Calculated properties

formula	symmetry	case	functional	result
Al1 Ga2 In1 P4	P-4m2	+3% uniaxial strain along [001]	PET-OMat-S (machine-learned potential)	strain-induced change in total energy 5.078 meV/atom; uniaxial stress (tension positive) 2.523 GPa
In4AsSb3	R3m	-	DFT (PBEsol)	formation energy -0.1 eV per atom
InGaAlAs3	Cm	-	HSE06@PBE	calculated band gap 0.8 eV
zincblende aluminum phosphide	F-43m	+1.2% uniaxial strain along [110]	DFT-LDA	atomic volume 20 Å3/atom